Simulation summary

According to r²SCAN, ScNbS4 [P2/c] has a hole conductivity effective mass (directional harmonic mean) of 0.327 m₀.
According to optB88-vdW, BaSrC4 [P-1] (remark: doubtful) has a hole conductivity effective mass (directional harmonic mean) of 4.082 m₀.
According to PBEsol+D3(BJ), cubic Na2TeBr6 [#225] has a hole conductivity effective mass (directional harmonic mean) of 0.964 m₀.
According to r²SCAN, triclinic ZnC4H4SeS3 [#1] (remark: doubtful) has a hole conductivity effective mass (directional harmonic mean) of 2.459 m₀.
At the AK13 level, rhombohedral Sr2AuAs [#160] shows a hole conductivity effective mass (directional harmonic mean) of 1.851 m₀.
According to r²SCAN, monoclinic ordered Cs1.5Rb0.5AuP [#6] has a hole conductivity effective mass (directional harmonic mean) of 1.015 m₀.
According to DFT-LDA, LaY5Sc2O12 [P1] (remark: doubtful) has a hole conductivity effective mass (directional harmonic mean) of 3.159 m₀.
At the optB88-vdW level, monoclinic Li2LaBiTe4 [#10] (remark: doubtful) shows a hole conductivity effective mass (directional harmonic mean) of 0.291 m₀.
At the DFT-LDA level, monoclinic Cd2HfO4 [#12] shows a hole conductivity effective mass (directional harmonic mean) of 1.517 m₀.
At the r2SCAN+D3(BJ) level, trigonal SiSbH [#156] shows a hole conductivity effective mass (directional harmonic mean) of 0.217 m₀.
At the TASK level, monoclinic MgWS4 [#15] (remark: doubtful) shows a hole conductivity effective mass (directional harmonic mean) of 0.498 m₀.
At the r2SCAN+D4 level, rhombohedral ordered Hg0.4Cd0.6S0.8Se0.2 [#160] (remark: doubtful: the gap is so narrow that the bands may be inverted) shows a hole conductivity effective mass (directional harmonic mean) of 0.162 m₀.
According to GGA-PBEsol, orthorhombic KCuS [#62] (remark: doubtful) has a hole conductivity effective mass (directional harmonic mean) of 0.930 m₀.
At the PBEsol+D3(BJ) level, monoclinic ordered Cs0.5Rb0.5H2As [#6] shows a hole conductivity effective mass (directional harmonic mean) of 0.541 m₀.
At the r2SCAN+D3(BJ)-ATM level, Cs2TeCl4IBr [I4mm] shows a hole conductivity effective mass (directional harmonic mean) of 1.378 m₀ and a maximum phonon frequency at Γ (simulation cell) of 263.7 cm-1.
According to AM05, Au2AlGaS4 [I-4] has a hole conductivity effective mass (directional harmonic mean) of 0.236 m₀.
According to r2SCAN+D3(BJ)-ATM, tetragonal ordered Ba0.5Sr0.5Au2O2 [#119] has a hole conductivity effective mass (directional harmonic mean) of 0.396 m₀ and a maximum phonon frequency at Γ (simulation cell) of 549.6 cm-1.
According to GGA-PBEsol, orthorhombic In5GaP6 [#21] has a hole conductivity effective mass (directional harmonic mean) of 0.156 m₀, a Hill-averaged shear modulus GH of 34.75 GPa, an E_Hill of 89.34 GPa, a Poisson's ratio (Voigt–Reuss–Hill average) of 0.285 and a Vickers hardness predicted by an empirical model of 5.248 GPa.
According to GGA-PBEsol, monoclinic LaLuNSeF [#12] (remark: doubtful) has a hole conductivity effective mass (directional harmonic mean) of 2.034 m₀.
At the DFT-LDA level, AgHgPTe4 [Pc] shows a hole conductivity effective mass (directional harmonic mean) of 0.129 m₀.
At the GGA-PBEsol level, CsScTe2 [P63/mmc] shows a hole conductivity effective mass (directional harmonic mean) of 0.327 m₀, a Hill-averaged shear modulus GH of 18.48 GPa, an E_Hill of 46.50 GPa, an elastic stiffness c11 of 51.19 GPa and an elastic stiffness c12 of 19.94 GPa.
At the vdW-DF3-opt1 level, cubic NaAgLiRhH6 [#216] shows a hole conductivity effective mass (directional harmonic mean) of 0.869 m₀, a Hill-averaged shear modulus GH of 32.60 GPa, an E_Hill of 82.75 GPa, a maximum phonon frequency at Γ (simulation cell) of 2034 cm-1, a Poisson's ratio (Voigt–Reuss–Hill average) of 0.269 and a longitudinal wave speed cL in a polycrystal of 4.694 km/s.
At the DFT-LDA level, Ge2Bi2S5 [P-3m1] shows a hole conductivity effective mass (directional harmonic mean) of 0.364 m₀, a Hill-averaged shear modulus GH of 35.88 GPa, an E_Hill of 87.19 GPa, an elastic stiffness c11 of 117.5 GPa and an elastic stiffness c12 of 28.01 GPa.
At the SCAN+rVV10 level, monoclinic KH2I [#11] shows a hole conductivity effective mass (directional harmonic mean) of 1.388 m₀.
According to WC, tetragonal TiSiC2 [#115] has a hole conductivity effective mass (directional harmonic mean) of 1.201 m₀.
According to BLYP, monoclinic ordered PbSe0.8Te0.2 [#12] (remark: doubtful) has a hole conductivity effective mass (directional harmonic mean) of 0.177 m₀.
According to DFT-LDA, orthorhombic BiSbOSe2 [#36] (remark: doubtful: it relaxed to a cell whose proportions differ from the given one's by over 8%) has a hole conductivity effective mass (directional harmonic mean) of 0.467 m₀.
According to r²SCAN, monoclinic Sc2SnSiO7 [#8] (remark: doubtful) has a hole conductivity effective mass (directional harmonic mean) of 2.238 m₀.
According to GGA-PBEsol, monoclinic Ag2ZnSiSe4 [#7] (remark: doubtful) has a hole conductivity effective mass (directional harmonic mean) of 0.275 m₀.
At the LAK level, RbCdYCl6 [P312] (remark: doubtful) shows a hole conductivity effective mass (directional harmonic mean) of 6.598 m₀.
At the HSE level, tetragonal CuYTe2 [#122] (remark: doubtful) shows a hole conductivity effective mass (directional harmonic mean) of 2.367 m₀.
According to optB88-vdW, tetragonal Ca3PIBr2 [#123] has a hole conductivity effective mass (directional harmonic mean) of 0.384 m₀.